At the DFT-r2SCAN level, the (101) surface of SrCo2As2 (I4/mmm) (7.5 Å film) (remark: doubtful) shows a D(E) averaged from about 0.2 eV below to about 0.2 eV above EF of 0.552 states/eV per atom, a spin polarisation near the Fermi level of -45.28 % and a largest local spin magnetic moment μ_spin of 1.184 μ_B.
At the optB88-vdW level, W(110) (6.8 Å thin film) shows a D(E) averaged from about 0.2 eV below to about 0.2 eV above EF of 0.928 states/eV per atom.
According to DFT-PBEsol, NaCl-type SnSb(110) (12.9 Å thin film) has a D(E) averaged from about 0.2 eV below to about 0.2 eV above EF of 0.432 states/eV per atom.
At the DFT (LDA) level, hcp Pd shows a D(E) averaged from about 0.2 eV below to about 0.2 eV above EF of 2.294 states/eV per atom and a ⟨vF⟩ of 2.365 10⁵ m/s.
According to DFT-PBE, WMo2AlN4 (Cm) has a D(E) averaged from about 0.2 eV below to about 0.2 eV above EF of 0.382 states/eV per atom.
At the DFT-PBE level, AlNi (Pmmn) shows a D(E) averaged from about 0.2 eV below to about 0.2 eV above EF of 0.602 states/eV per atom and a ⟨vF⟩ of 4.368 10⁵ m/s.
According to DFT-r2SCAN, NiRuGe2(001) (P21/m) (12.6 Å thin film) has a D(E) averaged from about 0.2 eV below to about 0.2 eV above EF of 0.367 states/eV per atom.
According to DFT-PBE, V2Ti2HfN5(001) (Immm) (15.0 Å thin film) has a D(E) averaged from about 0.2 eV below to about 0.2 eV above EF of 0.592 states/eV per atom.
According to DFT-PBE, ordered Mg0.5Zn0.5Se(110) (P4/mmm) (8.2 Å thin film) has a D(E) averaged from about 0.2 eV below to about 0.2 eV above EF of 0.101 states/eV per atom.
At the DFT-PBE level, CuAl2(001) (C2/m) (4.5 Å thin film) shows a D(E) averaged from about 0.2 eV below to about 0.2 eV above EF of 0.441 states/eV per atom.
At the DFT-PBEsol level, L10 CuNi (remark: doubtful) shows a D(E) averaged from about 0.2 eV below to about 0.2 eV above EF of 1.088 states/eV per atom.
At the DFT-PBEsol level, a slab cut parallel to the (0001) plane of Ce2O3 (thickness ≈ 12 Å) (remark: doubtful) shows a D(E) averaged from about 0.2 eV below to about 0.2 eV above EF of 1.840 states/eV per atom.
According to PBEsol+SOC, Sn3Y(111) (Pm-3m) (8.0 Å thin film) (remark: doubtful) has a D(E) averaged from about 0.2 eV below to about 0.2 eV above EF of 0.367 states/eV per atom.
According to DFT-PBEsol, Al4Li5(10-10) (P-3m1) (3.8 Å thin film) has a D(E) averaged from about 0.2 eV below to about 0.2 eV above EF of 0.443 states/eV per atom.
According to DFT-PBE, Ti5ZrN6(100) (C2/m) (6.5 Å thin film) has a D(E) averaged from about 0.2 eV below to about 0.2 eV above EF of 0.384 states/eV per atom.
At the DFT-PBE level, a slab cut parallel to the (11-20) plane of NbN (t ≈ 9 Å, outermost Nb atoms replaced with Ta) shows a D(E) averaged from about 0.2 eV below to about 0.2 eV above EF of 0.533 states/eV per atom.